{"formula": "SrIn2O4", "sg": "Fd-3m", "case": "nitrogen replacing oxygen (N_O), 1 of 16 replaced", "xc": "r2SCAN", "energy of substitution [eV]": 5.04}